First-principles data

With DFT (r2SCAN), we obtain for a (100)-oriented surface of Zr2FeSi2 in P4/mbm, No. 127 (9.2 Å film) a surface energy of 2.19 J/m2.
Calculations on a (110)-oriented surface of Ti2NbSb in P4/mmm, No. 123 (4.9 Å film) with MACE-MPA-0 (machine-learned potential) yield a surface energy of 1.18 J/m2.
Calculations on the (11-20) surface of MgHg3ZnTe5 in R3m (4.5 Å film) with r2SCAN+D3(BJ) (remark: doubtful: it includes the strain energy of another functional's geometry) yield a surface energy of 0.27 J/m2.
Calculations on a (100)-oriented surface of Pd2Zn5 in P4/mbm, No. 127 (8.7 Å film) with hybrid DFT (HSE06) (remark: doubtful: it includes the strain energy of another functional's geometry) yield a surface energy of 1.17 J/m2.
With MEAM (force field), we obtain for a (010)-oriented surface of CoCu3 in C2/m, No. 12 (4.9 Å film) a surface energy of 1.49 J/m2.
Calculations on a (100)-oriented surface of LaCuNiGe2 in I-4m2, No. 119 (8.3 Å film) with DFT (r2SCAN) yield a surface energy of 1.42 J/m2.
Calculations on a (100)-oriented surface of Ti2Mo3Si3 in Ibam, No. 72 (9.6 Å film) with r2SCAN+D3(BJ) yield a surface energy of 3.27 J/m2.
With DFT (LDA), we obtain for a (010)-oriented surface of nickel arsenic sulfide in Pca21, No. 29 (5.6 Å film) (remark: doubtful: it includes the strain energy of another functional's geometry) a surface energy of 1.05 J/m2.
Calculations on a (001)-oriented surface of monoclinic sodium antimony disulfide in C2/c, No. 15 (14.2 Å film) with DFT-PBEsol yield a surface energy of 0.25 J/m2.
Calculations on a (100)-oriented surface of TaW2B4 in Immm, No. 71 (7.7 Å film) with SevenNet-l3i5 (machine-learned potential) yield a surface energy of 2.83 J/m2.
Calculations on a (001)-oriented surface of Pd4Al in P213, No. 198 (13.2 Å film) with EAM (force field) yield a surface energy of 1.51 J/m2.
With EAM (force field), we obtain for a (100)-oriented surface of TaW5Mo in Fmm2, No. 42 (7.9 Å film) a surface energy of 2.81 J/m2.
Calculations on a (100)-oriented surface of FeSb2O6 in P42/mnm, No. 136 (7.0 Å film) with N12 (remark: doubtful: it includes the strain energy of another functional's geometry) yield a surface energy of 1.07 J/m2.
With optB88-vdW, we obtain for a (100)-oriented surface of ScRuPtSn in I-4m2, No. 119 (8.6 Å film) (remark: doubtful: it includes the strain energy of another functional's geometry) a surface energy of 1.57 J/m2.
Calculations on the (0001) surface of Au2Sb in P63/mmc (4.3 Å film) with r2SCAN+SOC yield a surface energy of 1.24 J/m2.
Calculations on a (11-20)-oriented surface of La2GaAl2Ge in P-6m2, No. 187 (8.6 Å film) with r2SCAN+SOC (remark: doubtful: it includes the strain energy of another functional's geometry) yield a surface energy of 1.24 J/m2.